[r²SCAN on r²SCAN+rVV10 geometries] (111) face of TiN with NH filling all positions of the missing next nitrogen layer, surface N atom (bonded to 3 Ti, and to Si of the adsorbate; 0.1 Å above the adsorbate-free surface's top heavy atom) beside the adsorbed product of the step N-H* + SiH(NMe2)3 → N-SiH(NMe2)2* + HNMe2, 1.08 nm⁻² coverage (remark: an idealized termination; the product may have lower forms): ground-state Bader charge of N = -1.88 e, Bader charge on core-ionised N, counting the hole's positive charge = -1.54 e
[r²SCAN on HSE06 geometries] gallium(III) nitride, vacancy-indium pair (Va_Ga–In_Ga), charge 0, spin 3/2, about Cs symmetry, nucleus: N with 3 Ga at 1.92 to 1.93 Å, 3.61 Å from the atom with the most spin, mean of 2 alike: ¹⁴N nuclear quadrupole coupling constant = 3.42 MHz, Voronoi atomic spin population ρ = 0.754 electrons
[r²SCAN] dinickel silicide [Pnma], interstitial palladium (Pd_i) diffusion, cell setting with b < a < c: Q_Bader(Pd), lowest-energy state = -0.44 e, magnetic moment of Pd in the lowest-energy state = 0 Bohr magnetons, defect relaxation volume in the ground state = 22.8 Å^3, d_min(Pd-Si) in the lowest-energy configuration = 2.41 Å, d_min(Pd-Ni) in the lowest-energy configuration = 2.64 Å
[PBEsol ΔSCF on r²SCAN+rVV10 geometries] pristine β-Si3N4(0001), O atom (in C12H9Co2O6; bonded to C, and to Si of the surface; O-C 1.32 Å, O-surface Si 1.69 Å; one of 2 alike) of reacted dicobalt hexacarbonyl tert-butylacetylene (split into C12H9Co2O6 (on N and Si) and H (on N)), 0.67 nm⁻² coverage (remark: not checked against measurements; the surface is metastable, as it has a lower form; other products may be lower): core-level O 1s binding-energy shift (relative to O bonded to C in gaseous CCTBA) = -1.64 eV
[PBEsol ΔSCF on HSE06 geometries] SiO2 on the polar faces of 4H-SiC (model 4), C atom (bonded to 1 C at 1.61 Å and 3 Si at 1.89 to 1.94 Å; 1.3 Å from the defect's centre; 1.2 Å into the 4H-SiC from the interface at the Si face (0001) of 4H-SiC) at a regular C-C bond with added 2 H (charge 0; 0.6 Å into the 4H-SiC from the interface at the Si face (0001) of 4H-SiC) in a stack (remark: atoms' shifts narrowly missed their lab check; one small model of the interface; the named bond stays whole, and another breaks): shift in the carbon 1s core-electron binding energy from its mean inside the pristine 4H-SiC = 0.68 eV, initial-state term of the C 1s XPS chemical shift, measured from the mean peak position within the 4H-SiC of the defect-free model = 0.50 eV, final-state contribution to the C 1s core-level shift relative to the mean line inside defect-free 4H-SiC = 0.18 eV
[harmonic transition-state theory on rev-vdW-DF2] the reaction Zr(CH3CH(CH2)CH3)I3* → Zr(CH3C(CH2)CH3)I3* + H* on Al-terminated D023-ZrAl3(110) (remark: this method missed its lab check on barriers; the barrier may be too low, as DFT didn't follow the whole path): log₁₀ of the forward rate constant kf (s⁻¹) at 200 °C = 8.4, log₁₀ of the forward rate constant kf (s⁻¹) at 300 °C = 9.2, log₁₀ of the forward rate constant kf (s⁻¹) at 400 °C = 9.8, log10 of the reverse reaction rate per site in s⁻¹ at unit coverages and 300 °C = 8.6
[HSE06 on r²SCAN geometries] non-crystalline InGaZnO4 formed by cooling at 3 kelvin per picosecond, O atom (bonded to 3 In at 2.06 to 2.13 Å), pristine, quenched model 6 (remark: such values missed their lab check; a learned potential made the glass): ¹⁷O C_Q = 4.82 MHz
[optB86b-vdW on r²SCAN geometries] AlSc [Pm-3m], iron diffusion via vacancies, Sc-site substitutional–vacancy pair, vacancy also on the Sc site (remark: not checked against measurements; activation energies built on it missed their lab check): migration barrier in all three dimensions = 1.43 eV, energy of the highest solute–vacancy exchange transition state above the lowest-energy solute–vacancy pair = 1.43 eV
[HSE06 on r²SCAN geometries] a-InGaZnO (In:Ga:Zn = 2:1:3), In atom (bonded to 6 O; 2.48 Å from the defect) at interstitial H (charge +1; as a hydroxyl; nearest metals In at 2.5 Å, Zn at 2.6 Å, In at 2.6 Å, Zn at 2.7 Å and Zn at 2.8 Å) (remark: such values missed their lab check, which had only other elements; a learned potential made the glass): QCC C_Q for In-115 = -169 MHz
[DD-PBE0 on HSE06 geometries] aluminium nitride, sulfur-on-nitrogen substitution, 0 charge state, S = 1/2, symmetry close to Cs: total spin-up minus spin-down population of the Al atoms = 0.64 electrons, total spin-up minus spin-down population of the N atoms = 0.36 electrons, total spin-up minus spin-down population of the S atoms = 0.00 electrons
[r²SCAN+rVV10] antipolar orthorhombic Pbca ZrO2 with cation fractions of 6.25% calcium and 6.25% tungsten, fully relaxed Zr28Ca2W2O64 supercell, one special quasi-random structure (remark: not checked against measurements): shortest lattice parameter of the pseudocubic cell = 5.038 Å, intermediate pseudocubic lattice constant = 5.092 Å, long-axis lattice parameter of the pseudocubic cell = 5.255 Å
[TASK] an O vacancy with added H near the interface of orthorhombic Hf0.5Zr0.5O2(100) on amorphous SiO2, 1.8 Å into the orthorhombic Hf0.5Zr0.5O2 from interface 1 (remark: one site in one model; shallow levels aren't counted; the passivant doesn't stay bonded at the defect; a nearby site is lower; a lower state of another sort isn't counted; includes a wider rearrangement of the stack; its depth differs with its charge): stable charge state (EF at VBM of orthorhombic Hf0.5Zr0.5O2) = 3 e, stable charge state (EF at CBM of orthorhombic Hf0.5Zr0.5O2) = -1 e
[ωB97M-V/C-PCM//B3LYP-D4 with no outer waters and a literature proton hydration energy] reaction of [Cd(C2H7NO)(H2O)4]²⁺ with H2O in water to give [Cd(C2H7NO)(OH)(H2O)4]⁺ and H⁺, ligand, in any protonation state: ethanolamine (remark: the same calculation in ωB97M-V/SMD missed its lab check): pKa value at 25 °C = 8.6
[r²SCAN] Ca- and Ta-codoped o-Hf0.5Zr0.5O2 (Pca2₁), Ca at 3.12% and Ta at 6.25% of the cation sublattice, zero stress, single Zr15Hf14Ta2CaO64 SQS, single domain, axis 1 ∥ long axis, axis 3 ∥ P (fluorite reference) (remark: not checked against measurements): elastic tensor component C11 = 357 GPa, elastic tensor component C22 = 392 GPa, elastic tensor component C33 = 385 GPa, elastic tensor component C23 = 127 GPa, elastic tensor component C13 = 104 GPa, elastic tensor component C12 = 137 GPa
[HSE06] alpha-aluminium oxide [R-3c], technetium-on-aluminum substitution, charge 0, spin 1, about C1 symmetry, nucleus: O with 3 Al at 1.82 to 1.96 Å and 1 Tc at 2.04 Å, 2.04 Å from the atom with the most spin: principal component of A(¹⁷O) with the smallest absolute value = 1.42 MHz, oxygen-17 hyperfine interaction tensor eigenvalue with the middle absolute value = 2.11 MHz, ¹⁷O A-tensor eigenvalue of largest magnitude = -8.35 MHz, A_iso^core(¹⁷O) = 1.56 MHz
[r²SCAN + Landauer transport] Σ = 13 (431)[-111] symmetrical tilt grain boundary decorated with silicon in face-centred cubic Cu, solute in place of Cu, solute density per area 1.02 nm⁻² (remark: this method missed its lab check on pure metals' clean boundaries; may not be converged): ΔγGB (specific resistance change from the clean GB) = 0.030 fΩ m², area-normalized resistance = 0.172 fΩ m², mean electron reflectance = 16.6 %, ballistic Landauer conductance per unit area = 0.9648 ×10¹⁵ S/m²